Calculated properties

Calculations on Ca7GeNb8F48 [R3m] with HSE yield a calculated band gap of 1.83 eV.
With r2SCAN+U, we obtain for LuIG (Lu3Fe5O12) a calculated band gap of 2.21 eV.
With HSE, we obtain for NaLaRuH6 [F-43m] a calculated band gap of 3.66 eV.
With HSE, we obtain for B3As2P [Imm2] a calculated band gap of 1.79 eV.
With r²SCAN, we obtain for Nowotny phase Mo5Si3C a calculated band gap of 0.00 eV.
Calculations on Cs2InAlF6 [Fm-3m] with HSE yield a calculated band gap of 5.43 eV.
With HSE, we obtain for LiIrO2 [R-3m] a calculated band gap of 3.29 eV.
Calculations on Ba4LaBiSe4 [I4/m] with HSE yield a calculated band gap of 1.24 eV.
Calculations on Sc7O6N3 [P-31m] with r²SCAN yield a calculated band gap of 2.16 eV.
With HSE, we obtain for RbHoO2 [R-3m] (remark: 4f levels left out) a calculated band gap of 5.10 eV.
With HSE, we obtain for ThPdSn [F-43m] a calculated band gap of 0.53 eV.
Calculations on Cd16PdTe16 [R3m] with HSE yield a calculated band gap of 1.08 eV.